Simulation summary

compound; space group; case; theory; DOS within ~0.4 eV of EF [states/eV per atom]
Pt3S4Te2; C2/m, #12; Bi on the Te site (BiTe), 1 in 6; rVV10; 0.288